At the GGA-PBEsol level, silver indium telluride in I-42d, No. 122 shows a crystallographic density D_x of 6.013 g/cm³, an average nearest-neighbor distance ⟨d_NN⟩ of 2.761 angstrom, a unit cell dimension a of 6.430 angstrom, a c-axis lattice parameter of 12.77 angstrom and a mean nearest-neighbour (NN) distance of silver for a coordination number of 4 of 2.745 angstrom. When it is measured, the density is 6.12 g/cm³ (chalcopyrite, X-ray) and a = 6.42, c = 12.59 Å (chalcopyrite, 298 K).